DFT results

Compound	Symmetry	System	Theory	Remark	Result
1H-CaAlSi	P-6m2	(11-20) surface, 4.2 Å film	r²SCAN	-	density of states within about 0.2 eV of the Fermi level 0.975 states/eV per atom
rhombohedral SnSiGe2	#160	-	PBE+D3	-	density of states within about 0.2 eV of the Fermi level 0.047 states/eV per atom
Nb2GeS	Imm2	(010) surface, 3.5 Å film	optB86b-vdW	-	density of states within about 0.2 eV of the Fermi level 0.883 states/eV per atom
trigonal CuAl3	#164	(10-10) facet, 9.7 Å thick layer	PBE	-	density of states within about 0.2 eV of the Fermi level 0.316 states/eV per atom
InGa	Pm-3m	-	LDA (VWN)	-	density of states within about 0.2 eV of the Fermi level 0.406 states/eV per atom; mean Fermi velocity 14.31 10⁵ m/s
monoclinic Ti3SeS2	#8	-	PBEsol	doubtful	density of states within about 0.2 eV of the Fermi level 0.190 states/eV per atom
cubic MoRuSi	#216	-	LDA	-	density of states within about 0.2 eV of the Fermi level 0.181 states/eV per atom; mean Fermi velocity 3.574 10⁵ m/s
hexagonal GaSe	#194	(11-20) facet, 13.4 Å thick layer	PBE	-	density of states within about 0.2 eV of the Fermi level 0.208 states/eV per atom
γ-TiAl	P4/mmm	-	r²SCAN	-	density of states within about 0.2 eV of the Fermi level 0.795 states/eV per atom; mean Fermi velocity 4.096 10⁵ m/s
trigonal WMoN2	#156	(11-20) facet, 4.4 Å thick layer	PBEsol	-	density of states within about 0.2 eV of the Fermi level 0.484 states/eV per atom
orthorhombic CGeSi4	#44	(100) facet, 7.2 Å thick layer	PBE	-	density of states within about 0.2 eV of the Fermi level 0.269 states/eV per atom
Au2Ag	P-3m1	(11-20) surface, 4.3 Å film	PBE	doubtful	density of states within about 0.2 eV of the Fermi level 0.505 states/eV per atom
rhombohedral SnP3	#166	(10-11) facet, 16.3 Å thick layer	PBE+D3	-	density of states within about 0.2 eV of the Fermi level 0.187 states/eV per atom
hexagonal CuGa2SiN4	#187	-	PBE	-	density of states within about 0.2 eV of the Fermi level 0.169 states/eV per atom
trigonal CoSO	#156	two-dimensional structure, 3-layer	PBE+D3(BJ)	-	density of states within about 0.2 eV of the Fermi level 0.893 states/eV per atom; spin polarisation near the Fermi level -15.86 %; largest spin moment on one atom 0.682 μB
orthorhombic CuAlSe2	#38	two-dimensional structure, 2-layer	rev-vdW-DF2	-	density of states within about 0.2 eV of the Fermi level 0.198 states/eV per atom
tetragonal CuO	#131	(101) facet, 10.2 Å thick layer	PBE	-	density of states within about 0.2 eV of the Fermi level 0.617 states/eV per atom
monoclinic Ru2Rh	#15	(001) facet, 8.5 Å thick layer	r²SCAN	-	density of states within about 0.2 eV of the Fermi level 1.120 states/eV per atom
orthorhombic Fe2CoCu	#47	(110) facet, 8.3 Å thick layer	PBE	-	density of states within about 0.2 eV of the Fermi level 1.020 states/eV per atom; spin polarisation near the Fermi level -63.50 %; largest spin moment on one atom 2.727 μB
PdSi	-	slab cut parallel to the (001) plane, with a thickness of about 12 Å	r²SCAN	-	density of states within about 0.2 eV of the Fermi level 0.380 states/eV per atom
monoclinic Ni2GeSi	#4	(100) facet, 9.2 Å thick layer	PBEsol	-	density of states within about 0.2 eV of the Fermi level 0.379 states/eV per atom
NiSi	-	slab cut parallel to the (001) plane, ca. 9 Å thick, outermost nickel exchanged for iridium	r²SCAN	-	density of states within about 0.2 eV of the Fermi level 0.393 states/eV per atom
monoclinic Fe4Co	#12	(100) facet, 5.7 Å thick layer	PBEsol	doubtful	density of states within about 0.2 eV of the Fermi level 0.872 states/eV per atom
rhombohedral Ga3In2Sb5	#160	-	PBEsol	doubtful	density of states within about 0.2 eV of the Fermi level 0.029 states/eV per atom
RuCoSi2	-	slab cut parallel to the (001) plane, ca. 9 Å thick, outermost ruthenium exchanged for palladium	PBEsol	-	density of states within about 0.2 eV of the Fermi level 0.638 states/eV per atom
MnPtAs	F-43m	(110) surface, 6.3 Å film	PBEsol	-	density of states within about 0.2 eV of the Fermi level 0.400 states/eV per atom; spin polarisation near the Fermi level 38.08 %; largest spin moment on one atom 3.786 μB
orthorhombic ZrTiSi2	#26	(010) facet, 15.4 Å thick layer	PBEsol	-	density of states within about 0.2 eV of the Fermi level 0.628 states/eV per atom
TiW	P21/m	-	PBEsol	-	density of states within about 0.2 eV of the Fermi level 1.186 states/eV per atom; mean Fermi velocity 3.356 10⁵ m/s
monoclinic TaNb2Se6	#12	-	PBE+D3(BJ)	-	density of states within about 0.2 eV of the Fermi level 0.441 states/eV per atom
rammelsbergite (NiAs2)	Pnnm	(100) surface, 9.5 Å film	PBE	-	density of states within about 0.2 eV of the Fermi level 0.329 states/eV per atom
hexagonal ZrN	#194	-	PBE	-	density of states within about 0.2 eV of the Fermi level 0.262 states/eV per atom
tetragonal BaFe2PAs	#107	-	PBEsol	-	density of states within about 0.2 eV of the Fermi level 0.569 states/eV per atom